Simulation summary

## HfC (hafnium carbide) [Fm-3m, no. 225], Al diffusion via vacancies, at a Hf lattice site with a paired Hf vacancy, rich limits bounded by the pure elements or by spontaneously forming vacancies, no competing compounds included
r2SCAN meta-GGA results
remark: this method missed its lab check; a lower path may be missing; diffusion in real samples may be far faster
activation energy of diffusion with equilibrium vacancies, Hf-rich: 12.02 eV
activation energy of diffusion with equilibrium vacancies, C-rich: 10.58 eV

## OsAl [Pm-3m], Be migration by the vacancy mechanism, on Os's site, paired with a vacancy of Os, rich limits set by the pure elements or spontaneous vacancies, ignoring other compounds
RPBE on r2SCAN geometries results
remark: the same calculation in r2SCAN missed its lab check; an upper bound; diffusion in real samples may be far faster
activation energy of diffusion with equilibrium vacancies, Os-rich: 3.64 eV
activation energy of diffusion with equilibrium vacancies, Al-rich: 2.92 eV

## TiC (titanium carbide) [Fm-3m, no. 225], Rh diffusion via vacancies, at a Ti lattice site with a paired Ti vacancy, rich limits bounded by the pure elements or by spontaneously forming vacancies, no competing compounds included
optB86b-vdW on r2SCAN geometries results
remark: the same calculation in r2SCAN missed its lab check; an upper bound; a lower path may be missing; diffusion in real samples may be far faster
activation energy of diffusion with equilibrium vacancies, Ti-rich: 9.50 eV
activation energy of diffusion with equilibrium vacancies, C-rich: 8.64 eV

## CuAl2 (copper dialuminide) [I4/mcm, no. 140], Nb diffusion via vacancies, at an Al lattice site with a paired Al vacancy, rich limits bounded by the pure elements or by spontaneously forming vacancies, no competing compounds included
PBEsol on r2SCAN geometries results
remark: the same calculation in r2SCAN missed its lab check; diffusion in real samples may be far faster
activation energy of diffusion with equilibrium vacancies, Cu-rich: 1.93 eV
activation energy of diffusion with equilibrium vacancies, Al-rich: 2.19 eV

## TiSi (titanium monosilicide) [Pnma, no. 62], Ga diffusion via vacancies, replacing silicon, paired with a silicon vacancy, axes b < c < a, rich limits from the pure elements or spontaneous vacancy formation, competing compounds not considered
optB86b-vdW on r2SCAN geometries results
remark: the same calculation in r2SCAN missed its lab check; diffusion in real samples may be far faster
activation energy of diffusion with equilibrium vacancies, Ti-rich: 4.06 eV
activation energy of diffusion with equilibrium vacancies, Si-rich: 5.60 eV

## RhSi (rhodium silicide) [Pnma, no. 62], Au diffusion via vacancies, Si sublattice, paired with V_Si, lattice parameters b < a < c, rich limits at the elemental references or the onset of spontaneous vacancy formation, other compounds not considered
r2SCAN meta-GGA results
remark: this method missed its lab check; diffusion in real samples may be far faster
activation energy of diffusion with equilibrium vacancies, Rh-rich: 1.62 eV
activation energy of diffusion with equilibrium vacancies, Si-rich: 3.32 eV

## NbN [P-6m2], Cd migration by the vacancy mechanism, on N's site, paired with a vacancy of N, rich limits set by the pure elements or spontaneous vacancies, ignoring other compounds
r2SCAN meta-GGA results
remark: this method missed its lab check; an upper bound; a structure wasn't relaxed in its final electronic state; diffusion in real samples may be far faster
activation energy of diffusion with equilibrium vacancies, Nb-rich: 4.29 eV
activation energy of diffusion with equilibrium vacancies, N-rich: 6.94 eV

## CoSi2 (cobalt disilicide) [Fm-3m, no. 225], Cr diffusion via vacancies, at a Co lattice site with a paired Co vacancy, rich limits bounded by the pure elements or by spontaneously forming vacancies, no competing compounds included
PBEsol on r2SCAN geometries results
remark: the same calculation in r2SCAN missed its lab check; an upper bound; diffusion in real samples may be far faster
activation energy of diffusion with equilibrium vacancies, Co-rich: 3.50 eV
activation energy of diffusion with equilibrium vacancies, Si-rich: 1.76 eV

## Ti5Si3 (pentatitanium trisilicide) [P6_3/mcm, no. 193], Rh diffusion via vacancies, at a Ti lattice site with a paired Ti vacancy, rich limits bounded by the pure elements or by spontaneously forming vacancies, no competing compounds included
r2SCAN meta-GGA results
remark: this method missed its lab check; diffusion in real samples may be far faster
activation energy of diffusion with equilibrium vacancies, Ti-rich: 5.44 eV
activation energy of diffusion with equilibrium vacancies, Si-rich: 4.14 eV

## W (tungsten) [Pm-3n, no. 223], Ge diffusion via vacancies, substitutional on the W site, paired with V_W
r2SCAN meta-GGA results
remark: this method missed its lab check on differences between solutes
intrinsic diffusion activation energy (equilibrium vacancies): 6.28 eV
Q at fixed vacancy concentration: 2.52 eV

## ZrSi2 (zirconium disilicide) [Cmcm, no. 63], Ru diffusion via vacancies, substitutional on the Zr site, bound to V_Zr, lattice parameters c < a < b, chemical-potential bounds set by elemental phases or spontaneous vacancies, no competing compounds
r2SCAN meta-GGA results
remark: this method missed its lab check; diffusion in real samples may be far faster
activation energy of diffusion with equilibrium vacancies, Zr-rich: 6.67 eV
activation energy of diffusion with equilibrium vacancies, Si-rich: 5.09 eV